DFT results

Crystal & Symmetry & Case & Functional & Remark & Result \\
\hline
RhSn$_{4}$ & I4$_{1}$/acd & (001) surface, film 5.8 angstroms in thickness & HSE06 hybrid DFT & - & WF 4.25 eV \\
As$_{2}$Se$_{3}$ & - & point defect Si$_\text{As}$ (6-fold site) in a sheet, 6.25% Si doping & r2SCAN meta-GGA & - & thickness d from the bottommost to the topmost atom 6.040 Å; average distance from the dopant site to its 6 nearest neighbors 2.491 Å; areal strain based on area per atom 0.351 % \\
BaCa3Al8 & P3m1 & Sc substituting for Ca (next to 12 Al, 3 Ba and 1 Ca), 1 in 9 & vdW-DF-cx & doubtful: it includes the strain energy of another functional's geometry & substitution energy 0.25 eV \\
Ba$_{2}$Ag & Pnma & - & r2SCAN meta-GGA & - & DOS within ~0.4 eV of E$_{F}$ 1.145 states/eV per atom \\
La$_{2}$Ni$_{2}$GeSi & P-6m2 & point defect Co$_\text{Ni}$ (next to 3 Ge), 1-in-8 replacement & BLYP & doubtful: it includes the strain energy of another functional's geometry & substitution energy 0.56 eV \\
Mg$_{25}$Mn$_{2}$Se$_{27}$ & R3m & dopants far apart & HLE16 & - & net spin magnetic moment per cell 10 μB; highest spin magnetic moment among all atomic sites 4.577 μB \\
Al5P2As3 & C2 & (100) surface, 13.3 Å film & PET-MAD-S 1.6 (machine-learned potential) & - & surface energy 1.61 J/m2 \\
Cs2RbNbOF5 & I4mm & (100) surface, 6.6 Å film & AM05 & doubtful: the average over energy may be far from the value at the Fermi level itself, and can even change the other way & DOS within ~0.2 eV of E$_{F}$ 0.620 states/eV per atom \\
Y$_{6}$As$_{2}$PS$_{3}$ & P-1 & neutral point defect Va$_\text{As}$, supercell of 36 atoms & HSE12s & - & DOS within ~0.4 eV of E$_{F}$ 0.302 states/eV per atom \\
Ca$_{3}$Ga$_{2}$O$_{6}$ & I4/mmm & (101) surface, film 3.7 angstroms in thickness & HSE06 hybrid DFT & - & mean NN distance 1.996 Å; film thickness t from the outermost nuclear positions 3.316 Å; separation of the closest pair of atoms 1.847 Å \\
TaW2N3 & P3m1 & neutral N vacancy (site 4 of 6), 48-atom cell, from the pure elements & HSE06 hybrid DFT & doubtful: it includes the strain energy of another functional's geometry & defect formation enthalpy ΔH$_{f}$ 0.95 eV \\
Ba$_{6}$IrO$_{2}$ & C2/m & point defect Sr$_\text{Ba}$ (next to 3 O), 1-in-18 replacement & MGGAC & - & DOS within ~0.4 eV of E$_{F}$ 0.664 states/eV per atom \\
TaPd$_{2}$ & I4/mmm & - & GGA-PBEsol & - & calculated band gap 0.00 eV \\
ZrIrGa5 & P4/mmm & Ge substituting for Ga (12-fold site), 1 in 20 & HSE06 hybrid DFT & - & DOS within ~0.4 eV of E$_{F}$ 0.316 states/eV per atom \\
Ta$_{3}$Mo & Fm-3m & (110) surface, film 9.2 angstroms in thickness & HSE06 hybrid DFT & - & WF 4.83 eV \\
Li2YScSe4 & P2/m & neutral Li vacancy (site 1 of 2), 32-atom cell, from the pure elements & DFT-LDA & doubtful: it includes the strain energy of another functional's geometry & defect formation enthalpy ΔH$_{f}$ 2.92 eV \\